{"compound": "reaction 4/3 AlH3(N(CH3)3)(g) + 2 MoOCl3(g) → Mo(s) + MoO2Cl2(g) + 4/3 AlCl3(g) + 4/3 N(CH3)3(g) + 2 H2(g)", "method": "ωB97M(2) with measured sublimation enthalpies", "remark": "the same calculation in ωB97M-V missed its lab check", "reaction enthalpy ΔH at T = 298 K [eV]": -4.32}